Simulation summary

bond scission of adsorbed CCHCHCHCHCC that gives CCHCHCCHCC* and H* on ruthenium (10-15) / harmonic transition-state theory on optB88-vdW//rev-vdW-DF2 (remark: the same calculation in rev-vdW-DF2 missed its lab check on barriers) / log10 kf(200 °C) in s⁻¹: 7.7 / log10 kf(300 °C) in s⁻¹: 8.8 / log10 kf(400 °C) in s⁻¹: 9.5 / log10 of the reverse reaction rate per site in s⁻¹ at unit coverages and 300 °C: 4.5